DFT results

Formula, System, Functional, Remark, Result
Zn-substituted polar orthorhombic Hf0.5Zr0.5O2 with Zn on 3.12% of cation sites and 1.56% of the O sites vacant to compensate it, "(001) film biaxially strained by 0%, one Zr16Hf15ZnO63 SQS, P reversal in 32 f.u., lowest path found, path unconstrained", r2SCAN+rVV10, not checked against measurements; the path passes a structure below both polar states, ferroelectric switching energy barrier 34.6 meV per formula unit
wurtzite AlN with Mg on 8.33% of the cation sites and Ge on 8.33% of the cation sites, "stress-free, one quasi-random Al40Mg4Ge4N48 cell, uniform polarization reversal through the layered hexagonal structure", r²SCAN, not checked against measurements, "ferroelectric switching energy barrier 237.4 meV per formula unit; relative energy of the reversed state (initial state = 0, dopants not redistributed) 2.2 meV per formula unit; half the switched polarization along c 133.8 μC/cm2"